Calculated properties

Calculations on defect complex of Mg_Ga and H near the interface of amorphous Al₂O₃ on amorphous InGa₃Zn₂O₈ (2.3 Å into the amorphous InGa3Zn2O8 from interface 1) with DFT (r2SCAN) (remark: one site in one model; not checked against measurements) yield a H dissociation energy to interstitial H 5.5 Å into a-InGa₃Zn₂O₈, E_F at the VBM of a-InGa₃Zn₂O₈ of 0.37 eV, an E_b (positive if bound) vs. interstitial H 5.5 Å into amorphous InGa₃Zn₂O₈, E_F at mid-gap of amorphous InGa₃Zn₂O₈ of 0.37 eV and an E_b (positive if bound) vs. interstitial H 5.5 Å into amorphous InGa₃Zn₂O₈, E_F at the conduction band minimum of amorphous InGa₃Zn₂O₈ of 0.37 eV.